Computed values

Task: estimate the r2SCAN ΔSCF on r2SCAN+rVV10 geometries result for a Si atom (in C6H15O3Si; bonded to 3 O, and to O of the surface) of the adsorbed product of the step O-H* + Si(OEt)4 → O-Si(OEt)3* + EtOH on amorphous SiO2 with a surface OH density of 4.1 nm⁻² (surface concentration Γ = 0.69 nm⁻²) (remark: not checked against measurements; one small patch, and a learned potential made the glass; the surface is metastable, as it has a lower form; the product may have lower forms).
Answer: core-level Si 2p3/2 binding-energy shift (relative to Si bonded to 4 O in gaseous Si(OEt)4) 0.56 eV, initial-state part of the Si 2p3/2 shift (relative to Si bonded to 4 O in gaseous Si(OEt)4) 1.13 eV and final-state (screening) part of the Si 2p3/2 shift (relative to Si bonded to 4 O in gaseous Si(OEt)4) -0.57 eV